Calculated properties

1. wz-GaN with a cation-site Sc concentration of 41.7%, (0001)-oriented film at -2% epitaxial strain, biaxial, one Ga₂₈Sc₂₀N₄₈ special quasirandom structure, uniform switching through the hexagonal layered (h-BN-type) phase: DFT (PBEsol) (remark: not checked against measurements) energy barrier for polarization reversal 369.0 meV per formula unit, energy offset of the reversed-polarization state from the starting state, without dopant migration -1.3 meV per formula unit
2. Gd-doped polar orthorhombic Hf₀.₅Zr₀.₅O₂ (Pca2₁) with Gd on 6.25% of cation sites and charge-compensating vacancies on 1.56% of O sites, +1% biaxially strained (111) film, disorder represented by a single Hf₁₅Zr₁₅Gd₂O₆₃ SQS, concerted polarization flip along the tetragonal pathway: DFT (PBEsol) (remark: not checked against measurements; the tetragonal structure is distorted) energy barrier for polarization reversal 43.1 meV per formula unit, energy offset of the reversed-polarization state from the starting state, without dopant migration 16.6 meV per formula unit, ½ΔP on switching, c-axis component 47.0 μC/cm2
3. Mg-doped polar orthorhombic ZrO₂ (Pca2₁) with Mg on 3.12% of cation sites and charge-compensating vacancies on 1.56% of O sites, -1% biaxially strained (001) film, disorder represented by a single Zr₃₁MgO₆₃ SQS, concerted polarization flip along the tetragonal pathway: r2SCAN+rVV10 (remark: not checked against measurements) energy barrier for polarization reversal 32.8 meV per formula unit, energy offset of the reversed-polarization state from the starting state, without dopant migration 8.7 meV per formula unit, ½ΔP on switching, c-axis component 52.5 μC/cm2
4. wz-Al₀.₈₃Sc₀.₁₇N with a cation-site Gd concentration of 16.7%, zero external stress, single Al₃₂Sc₈Gd₈N₄₈ SQS cell, concerted ferroelectric switching via layered hexagonal geometry: HSE06 on r2SCAN+rVV10 geometries (remark: not checked against measurements) energy barrier for polarization reversal 171.0 meV per formula unit
5. polar orthorhombic (Pca21) Hf0.5Zr0.5O2 with Ca on 3.12% of the cation sites and compensating vacancies on 1.56% of the O sites, (001) film at -1% biaxial strain, one quasi-random Zr16Hf15CaO63 cell, uniform polarization reversal with the polar and spacer layers swapping roles: DFT (PBEsol) (remark: not checked against measurements) energy barrier for polarization reversal 54.7 meV per formula unit, energy offset of the reversed-polarization state from the starting state, without dopant migration 20.5 meV per formula unit, ½ΔP on switching, c-axis component 52.8 μC/cm2
6. polar orthorhombic (Pca21) HfO2, (011) film at +2% biaxial strain, uniform polarization reversal through the tetragonal structure: DFT (r2SCAN) (remark: not checked against measurements; the tetragonal structure is distorted) energy barrier for polarization reversal 70.8 meV per formula unit, ½ΔP on switching, c-axis component 45.6 μC/cm2
7. HfO₂:(Y,F) in the polar Pca2₁ phase, 12.5% cation-site Y and 6.25% anion-site F, stress-free cell, one SQS of composition Hf₂₈Y₄O₆₀F₄, uniform +P to -P reversal, polar ↔ spacer layers: DFT (LDA) (remark: not checked against measurements; another path to the same state is lower) energy barrier for polarization reversal 156.0 meV per formula unit
8. wz-Al₀.₈₃Sc₀.₁₇N with a cation-site In concentration of 4.17%, no applied stress, one quasirandom Al₃₈Sc₈In₂N₄₈ supercell, lowest-energy route found for polarity inversion of 48 f.u., path unconstrained: r2SCAN+rVV10 (remark: not checked against measurements) energy barrier for polarization reversal 78.7 meV per formula unit
9. polar orthorhombic (Pca21) HfO2 with Y on 6.25% of the cation sites and compensating vacancies on 1.56% of the O sites, stress-free, one quasi-random Hf30Y2O63 cell, uniform polarization reversal with oxygen crossing the cation planes, through Pbcm: r2SCAN+rVV10 (remark: not checked against measurements) energy barrier for polarization reversal 164.3 meV per formula unit, energy offset of the reversed-polarization state from the starting state, without dopant migration 3.2 meV per formula unit, ½ΔP on switching, c-axis component 67.5 μC/cm2
10. tellurium-doped ZrO₂ in the polar Pca2_1 phase, Te on 12.5% of cation sites, stress-free cell, one SQS of composition Zr₂₈Te₄O₆₄, uniform +P to -P reversal, polar ↔ spacer layers: r2SCAN+rVV10 (remark: not checked against measurements) energy barrier for polarization reversal 82.5 meV per formula unit, energy offset of the reversed-polarization state from the starting state, without dopant migration 8.0 meV per formula unit, ½ΔP on switching, c-axis component 44.0 μC/cm2
11. Al-doped polar orthorhombic ZrO₂ (Pca2₁) with Al on 6.25% of cation sites and charge-compensating vacancies on 1.56% of O sites, (111)-oriented film at 0% epitaxial strain, biaxial, one Zr₃₀Al₂O₆₃ special quasirandom structure, uniform switching through the Pbcm phase, oxygen ions passing through the cation planes: r2SCAN+rVV10 (remark: not checked against measurements) energy barrier for polarization reversal 131.0 meV per formula unit, energy offset of the reversed-polarization state from the starting state, without dopant migration 15.7 meV per formula unit, ½ΔP on switching, c-axis component 73.7 μC/cm2, out-of-plane spontaneous polarization 43.0 μC/cm2
12. polar orthorhombic (Pca21) Hf0.5Zr0.5O2 with Bi on 12.5% of the cation sites and compensating vacancies on 3.12% of the O sites, stress-free, one quasi-random Hf14Zr14Bi4O62 cell, uniform polarization reversal with the polar and spacer layers swapping roles: r2SCAN+rVV10 (remark: not checked against measurements) energy barrier for polarization reversal 33.2 meV per formula unit, energy offset of the reversed-polarization state from the starting state, without dopant migration 24.2 meV per formula unit, ½ΔP on switching, c-axis component 39.7 μC/cm2
13. titanium-doped Hf₀.₅Zr₀.₅O₂ in the polar Pca2_1 phase, Ti on 6.25% of cation sites, +1% biaxially strained (111) film, disorder represented by a single Hf₁₅Zr₁₅Ti₂O₆₄ SQS, concerted polarization flip along the tetragonal pathway: DFT (r2SCAN) (remark: not checked against measurements) energy barrier for polarization reversal 53.8 meV per formula unit, energy offset of the reversed-polarization state from the starting state, without dopant migration 4.5 meV per formula unit, ½ΔP on switching, c-axis component 46.9 μC/cm2
14. polar orthorhombic (Pca21) Hf0.5Zr0.5O2, stress-free, one quasi-random Hf16Zr16O64 cell, uniform polarization reversal with the polar and spacer layers swapping roles: HSE06 on r2SCAN+rVV10 geometries (remark: not checked against measurements; may be too low, as this method's own top may lie elsewhere; another path to the same state is lower) energy barrier for polarization reversal 50.0 meV per formula unit
15. polar orthorhombic (space group No. 29) HfO₂ with Zr on 75% of cation sites, the dopants arranged to fill adjacent cation planes normal to c in turn, Pbcm-mediated uniform switching, O displaced through the metal planes, Zr₂₄Hf₈O₆₄ supercell, no external stress: DFT (PBEsol) (remark: not checked against measurements) energy barrier for polarization reversal 143.8 meV per formula unit, energy offset of the reversed-polarization state from the starting state, without dopant migration 0.0 meV per formula unit, ½ΔP on switching, c-axis component 66.6 μC/cm2
16. wurtzite Al0.83Sc0.17N with Ga on 8.33% of the cation sites, stress-free, one quasi-random Al36Sc8Ga4N48 cell, lowest unconstrained path found for polarization reversal in 48 formula units: DFT (LDA) (remark: not checked against measurements) energy barrier for polarization reversal 78.1 meV per formula unit
17. polar orthorhombic (Pca21) Hf0.5Zr0.5O2 with S on 3.12% of the anion sites, stress-free, one quasi-random Hf16Zr16O62S2 cell, uniform polarization reversal with oxygen crossing the cation planes, through Pbcm: HSE06 on r2SCAN+rVV10 geometries (remark: not checked against measurements) energy barrier for polarization reversal 127.0 meV per formula unit
18. wz-GaN with a cation-site Nd concentration of 8.33%, no applied stress, one quasirandom Ga₄₄Nd₄N₄₈ supercell, lowest-energy route found for polarity inversion of 48 f.u., path unconstrained: r2SCAN+rVV10 (remark: not checked against measurements) energy barrier for polarization reversal 94.4 meV per formula unit
19. polar orthorhombic (Pca21) Hf0.5Zr0.5O2 with Ti on 25% of the cation sites, stress-free, one quasi-random Hf12Zr12Ti8O64 cell, lowest unconstrained path found for polarization reversal in 32 formula units: r2SCAN+rVV10 (remark: not checked against measurements; the saddle is unconfirmed) energy barrier for polarization reversal 9.4 meV per formula unit
20. wz-AlN with a cation-site Sc concentration of 33.3%, (0001)-oriented film at 0% biaxial strain, single Al₃₂Sc₁₆N₄₈ special quasirandom structure, lowest unconstrained polarization-switching path found for 48 formula units: HSE06 on r2SCAN+rVV10 geometries (remark: not checked against measurements) energy barrier for polarization reversal 58.3 meV per formula unit
21. polar orthorhombic (space group No. 29) ZrO₂ with Si on 6.25% of cation sites, the dopants arranged to fill adjacent cation planes normal to c in turn, uniform switching with interconversion of polar and spacer layers, Zr₃₀Si₂O₆₄ supercell, no external stress: r2SCAN+rVV10 (remark: not checked against measurements) energy barrier for polarization reversal 8.1 meV per formula unit, energy offset of the reversed-polarization state from the starting state, without dopant migration -29.3 meV per formula unit, ½ΔP on switching, c-axis component 40.4 μC/cm2
22. Mg-doped polar orthorhombic Hf₀.₅Zr₀.₅O₂ (Pca2₁) with Mg on 3.12% of cation sites and charge-compensating vacancies on 1.56% of O sites, -3% biaxially strained (111) film, disorder represented by a single Zr₁₆Hf₁₅MgO₆₃ SQS, concerted polarization flip along the tetragonal pathway: r2SCAN+rVV10 (remark: not checked against measurements; the tetragonal structure is no minimum here, so the path may pass by others) energy barrier for polarization reversal 31.0 meV per formula unit, energy offset of the reversed-polarization state from the starting state, without dopant migration 15.1 meV per formula unit, ½ΔP on switching, c-axis component 53.0 μC/cm2, out-of-plane spontaneous polarization 32.0 μC/cm2
23. Mg-doped polar orthorhombic HfO₂ (Pca2₁) with Mg on 3.12% of cation sites and charge-compensating vacancies on 1.56% of O sites, stress-free cell, one SQS of composition Hf₃₁MgO₆₃, uniform +P to -P reversal, polar ↔ spacer layers: HSE06 on r2SCAN+rVV10 geometries (remark: not checked against measurements; may be too low, as this method's own top may lie elsewhere; another path to the same state is lower) energy barrier for polarization reversal 58.0 meV per formula unit
24. Y-doped polar orthorhombic Hf₀.₅Zr₀.₅O₂ (Pca2₁) with Y on 6.25% of cation sites and charge-compensating vacancies on 1.56% of O sites, film orientation (111), biaxial strain -1%, one Hf₁₅Zr₁₅Y₂O₆₃ SQS, switching path: uniform, polar ↔ spacer layer swap: r2SCAN+rVV10 (remark: not checked against measurements) energy barrier for polarization reversal 49.1 meV per formula unit, energy offset of the reversed-polarization state from the starting state, without dopant migration 18.4 meV per formula unit, ½ΔP on switching, c-axis component 51.1 μC/cm2, out-of-plane spontaneous polarization 30.1 μC/cm2
25. wurtzite GaN:Sc with 16.7% cation substitution and Sc columns running along the c axis, Ga₄₀Sc₈N₄₈ cell at zero stress, most favorable ferroelectric switching path found without constraints in 48 formula units: r2SCAN+rVV10 (remark: not checked against measurements) energy barrier for polarization reversal 101.3 meV per formula unit
26. polar o-Hf₀.₅Zr₀.₅O₂ co-doped on the cation sublattice with La (12.5%) and Nb (12.5%), stress-free cell, one SQS of composition Hf₁₂Zr₁₂La₄Nb₄O₆₄, uniform +P to -P reversal, polar ↔ spacer layers: DFT (LDA) (remark: not checked against measurements) energy barrier for polarization reversal 18.8 meV per formula unit, energy offset of the reversed-polarization state from the starting state, without dopant migration -12.8 meV per formula unit, ½ΔP on switching, c-axis component 52.8 μC/cm2
27. wurtzite Al0.67Sc0.33N with B on 8.33% of the cation sites, (0001) film at -2% biaxial strain, one quasi-random Al28Sc16B4N48 cell, uniform polarization reversal through the layered hexagonal structure: DFT (LDA) (remark: not checked against measurements) energy barrier for polarization reversal 247.4 meV per formula unit, energy offset of the reversed-polarization state from the starting state, without dopant migration 14.8 meV per formula unit
28. Y-doped polar orthorhombic ZrO₂ (Pca2₁) with Y on 6.25% of cation sites and charge-compensating vacancies on 1.56% of O sites, +1% biaxially strained (111) film, disorder represented by a single Zr₃₀Y₂O₆₃ SQS, concerted polarization flip along the tetragonal pathway: DFT (r2SCAN) (remark: not checked against measurements) energy barrier for polarization reversal 27.4 meV per formula unit, energy offset of the reversed-polarization state from the starting state, without dopant migration 12.6 meV per formula unit, ½ΔP on switching, c-axis component 43.6 μC/cm2
29. polar orthorhombic (Pca2_1) ZrO₂, Al on 6.25% of cation sites, Ce on 3.12% of cation sites, compensating O vacancies on 1.56% of O sites, no applied stress, one quasirandom Zr₂₉Al₂CeO₆₃ supercell, lowest-energy route found for polarity inversion of 32 f.u., path unconstrained: r2SCAN+rVV10 (remark: not checked against measurements) energy barrier for polarization reversal 17.6 meV per formula unit
30. o-ZrO₂ (Pca2₁, polar), stress-free, uniform polarization reversal with the polar and spacer layers swapping roles: HSE06 on r2SCAN+rVV10 geometries (remark: not checked against measurements; the band's highest image may be no saddle; may be too low, as this method's own top may lie elsewhere; another path to the same state is lower) energy barrier for polarization reversal 42.5 meV per formula unit
31. wurtzite AlN with In on 25% of the cation sites, with the dopants filling adjacent basal planes in turn, stress-free, Al36In12N48 cell, uniform polarization reversal through the layered hexagonal structure: DFT (LDA) (remark: not checked against measurements) energy barrier for polarization reversal 354.3 meV per formula unit, energy offset of the reversed-polarization state from the starting state, without dopant migration 0.3 meV per formula unit, ½ΔP on switching, c-axis component 134.1 μC/cm2
32. wz-AlN with a cation-site B concentration of 8.33%, (0001)-oriented film at +2% biaxial strain, single Al₄₄B₄N₄₈ special quasirandom structure, lowest unconstrained polarization-switching path found for 48 formula units: DFT (PBEsol) (remark: not checked against measurements) energy barrier for polarization reversal 76.8 meV per formula unit